Computed values

We ran HSE06 on an Y–Ta defect pair (Y_Zr–Ta_Zr) in monoclinic ZrO2 (space group P21/c, #14) (energetically preferred configuration in each charge state) (remark: the supercell may bias an open shell's anisotropy; its two charges lie on unlike sites or axes; not checked against measurements) and found that its defect level E(0/-1) − E_v, hydrostatic strain with ΔV/V₀ = -1.5% is 4.828 eV, its defect level E(0/-1) − E_v, hydrostatic strain with ΔV/V₀ = +1.5% is 4.773 eV, its (0/-1) charge transition level above the VBM at -2% biaxial strain in the (001) plane is 4.964 eV, its (0/-1) charge transition level above the VBM at +2% biaxial strain in the (001) plane is 4.673 eV, its (0/-1) charge transition level above the VBM at -1% strain under uniaxial stress along [100] is 4.837 eV and its (0/-1) charge transition level above the VBM at +1% strain under uniaxial stress along [100] is 4.744 eV.
We ran binary-encounter-Bethe (BEB) theory on G0W0 levels//ωB97X-D3(BJ) on gaseous Mo(C4H6)(CO) (name: (butadiene)(carbonyl)molybdenum) (remark: not checked against measurements) and found that its total electron-impact ionization cross section at 8 eV is 0.486 Å², its total electron-impact ionization cross section at 10 eV is 1.74 Å², its total electron-impact ionization cross section at 12 eV is 3.22 Å², its total electron-impact ionization cross section at 15 eV is 5.75 Å², its total electron-impact ionization cross section at 20 eV is 10.3 Å² and its total electron-impact ionization cross section at 30 eV is 16.3 Å².
We ran rev-vdW-DF2 on r2SCAN+rVV10 geometries on the reaction Si-Si + CH3OH → Si-OCH3 + H-Si of one molecule with one Si-Si bond in hydrogenated amorphous silicon carbide (a-SiC:H, 42 at.% H, Si40C44H60 cell) (reaction at one typical bond 2.38 Å long, with 3 C and 1 Si around the attacked silicon and 3 C and 1 Si around the outgoing one, whose remaining bonds lie 97°, 109° and 115° from the reacting bond) (remark: the same calculation in r2SCAN+rVV10 missed its lab check on reaction energies; the glass is a bond-switching model; other bonds change too) and found that its E(product) − E(empty glass) − E(free molecule) is 0.93 eV.
We ran HSE06 on near-interface Ga vacancy in a pseudomorphic Al0.5Ga0.5N/GaN(0001) heterostructure (4.1 Å into the Al0.5Ga0.5N from interface 1, the Ga face, (0001), of GaN against Al0.5Ga0.5N, at a site bonded to 4 N, Fermi level at the VBM of GaN, against α-Ga) (remark: one site in one model; a hybrid's energy for a metal is a doubtful reference; not checked against measurements) and found that its E^f (q = 0) is 7.82 eV, its E^f (q = -1) is 9.20 eV, its E^f (q = -2) is 10.98 eV and its E^f (q = -3) is 13.11 eV.
When a Ga atom (bonded to 4 O; 3.18 Å from the defect) at an O vacancy holding one H (charge +1; as H on metal; the missing O was bonded to 1 In and 3 Ga; nearest metals Ga at 1.9 Å, Ga at 2.1 Å, Ga at 2.5 Å, In at 2.5 Å and Ga at 3.2 Å) in amorphous oxide with a metal composition of In:Ga:Zn = 1:4:1 is calculated with r²SCAN (remark: not checked against measurements; a learned potential made the glass; without the cell's charged background, about 0.2 eV higher per unit of positive charge; with the core hole its sign may differ), the initial-state Ga 1s binding energy relative to the average for gallium in the defect-free film is -0.01 eV and the initial-state contribution to the Ga 1s binding energy shift, referenced to the same atom with no defect present is 0.10 eV.
When a 5-atom Sn cluster on bare Ge(100), with buckled dimers (p(2×2)) (unreacted with the surface) is calculated with r2SCAN+rVV10 (remark: this method missed its lab check; the flat form isn't level), the relative energy of the upright or heaped isomer with respect to the flat-lying isomer is 0.95 eV.
When Y diffusion by exchange with a vacancy in Zr (space group P63/mmc, #194) (on the Zr sublattice, in a pair with one Zr vacancy) is calculated with RPBE on r2SCAN geometries (remark: the same calculation in r2SCAN missed its lab check on differences between solutes), the diffusion activation energy at the equilibrium vacancy concentration is 2.59 eV and the diffusion activation energy at constant vacancy concentration is 0.54 eV.
When a Ta–Sc defect pair (Ta_Hf–Sc_Hf) in monoclinic HfO2 (charge +1, spin 1/2, about C1 symmetry, nucleus: O with 3 Hf at 2.04 to 2.15 Å, 2.76 Å from the atom with the most spin) is calculated with r2SCAN on HSE06 geometries (remark: in a test radical the isotropic part was over 25% off the all-electron value), the ¹⁷O isotropic hyperfine coupling constant is -11.8 MHz and the ¹⁷O anisotropic hfi parameter (A∥ − a)/2 is -11.9 MHz.